Calculated properties

At the ωB97M-V//ωB97X-D3(BJ) level, the Pt(acac)2 + AlH3 → PtH(acac) + AlH2(acac) ligand-transfer reaction in the gas phase (acac: acetylacetonate) (remark: not checked against measurements) shows a reaction enthalpy at 298 K of -101.6 kJ/mol, a Gibbs energy of reaction at 100 °C and 1 bar of -127.6 kJ/mol, a Gibbs energy of reaction at 200 °C and 1 bar of -134.8 kJ/mol, a Gibbs energy of reaction at 300 °C and 1 bar of -142.0 kJ/mol and a Gibbs energy of reaction at 400 °C and 1 bar of -149.3 kJ/mol. According to r²SCAN with half a core hole, an O atom (neighbours Zn at 1.91 Å (which has 4 O), Zn at 2.04 Å (5 O), In at 2.12 Å (6 O)) in a-In–Ga–Zn–O with cation ratio In:Ga:Zn = 4:2:3 (defect-free, quenched sample 4, rearranged to a lower-energy structure, broadened by 1 eV, energy axis aligned to the experimental ZnO peak) (remark: not checked against measurements; a learned potential made the glass) has a peak cross-section of the O K-edge absorption (1st of 4 peaks) of 0.96 Mb, a peak cross-section of the O K-edge absorption (2nd of 4 peaks) of 0.90 Mb, a peak cross-section of the O K-edge absorption (3rd of 4 peaks) of 0.60 Mb and a peak cross-section of the O K-edge absorption (4th of 4 peaks) of 0.50 Mb. At the ωB97M-V//ωB97X-D3(BJ) level, the gas-phase dissociation SnHEt3⁺ → SnHEt2 + C2H5⁺ (remark: not checked against measurements) shows a dissociation energy at 0 K of 2.55 eV. At the LDA level, Ge-substituted Hf0.5Zr0.5O2 in the antipolar orthorhombic Pbca structure (6.25% of cation sites) with uncompensated vacancies on 1.56% of the O sublattice (relaxed lattice parameters and positions (zero stress), one Hf15Zr15Ge2O63 SQS, no configurational averaging) (remark: not checked against measurements) shows an energy relative to the polar Pca21 phase of -11.8 meV per formula unit. According to ωB97M-V without VV10//ωB97X-D3(BJ), gaseous SiH3I (name: iodosilane) (remark: not checked against measurements) has a mean static electronic polarizability of 9.40 Å³. At the transition-state theory on r²SCAN+rVV10 level, the reaction EtSH → C2H5S* + H* (EtSH = ethanethiol) on bare Ru(0001) slab (at a gas pressure of 10 Pa, in a 1.01 nm² simulation cell) (remark: this method missed its lab check on sticking probabilities) shows a log10 of the prefactor of the reaction from the adsorbed state in s⁻¹ (250 °C) of 12.5 and a log10 of the rate constant of the reaction from the adsorbed state in s⁻¹ (250 °C) of 11.1. At the PBEsol ΔSCF on HSE06 geometries level, a Ga atom (bonded to 5 O at 1.86 to 2.09 Å; 5.3 Å into the amorphous InGa3Zn2O8 from the interface) in a stack of a-Al2O3 on a-InGa3Zn2O8 (remark: atoms' shifts narrowly missed their lab check; one small model of the interface) shows a core-level Ga 2p binding-energy shift (relative to the mean line inside the amorphous InGa3Zn2O8) of -0.20 eV, an initial-state part of the Ga 2p shift (relative to the mean line inside the amorphous InGa3Zn2O8) of -0.21 eV and a final-state (screening) part of the Ga 2p shift (relative to the mean line inside the amorphous InGa3Zn2O8) of 0.01 eV. According to RPBE//rev-vdW-DF2, AlH3F(ads) + TiF3(ads) → TiHF3(ads) + AlH2F(ads) on Al-terminated γ-TiAl(110) (remark: a bond is so stretched that an adsorbate may be little more than its pieces; may include the slab's own magnetism; the barrier may be far too high, as the path may not begin at the reactant's lowest pose; the path may not begin at the reactant's pose) has an activation barrier from the separately adsorbed reactants of 0.66 eV. At the optB88-vdW//r²SCAN+rVV10 level, HfCl4 adsorbed on a full inhibitor layer of acetic acid (bound by AcOH + OH* → C2H3O2* + H2O; 5.4 per nm²) on a-Al2O3 slab with 7.2 surface OH per nm² (simulation cell cross-section 1.11 nm²) (remark: not checked against measurements; includes a rearrangement of the surface; one patch of a glass that a learned potential made; the reference layer relaxed to a lower form; the slab has a lower form) shows a molecular adsorption energy (negative if bound) of -1.75 eV. According to HSE06, the N_O defect in a-Ga-Zn-O (Ga/Zn = 1/1) (oxygen position formerly bound to one gallium (1.91 Å) and three zinc atoms (1.98, 2.00, 2.02 Å)) (remark: a learned potential made the glass; not checked against measurements, and a related check on crystals missed; a single hole may be bound too weakly; one site in one model) has an effective correlation energy U of -0.35 eV. According to rev-vdW-DF2//PBE0-D3(BJ), the gas-phase reaction AlH2F → AlF + H2 (remark: not checked against measurements) has a reaction enthalpy at 298 K of 44.9 kJ/mol. According to rev-vdW-DF2, the reaction Ti(N(CH3)2)2* + H* → Ti(N(CH3)2)* + HN(CH3)2* on Si-terminated C54-TiSi2(111) (remark: this method puts whole depositions too far uphill) has a reaction energy (each species adsorbed separately) of 0.17 eV.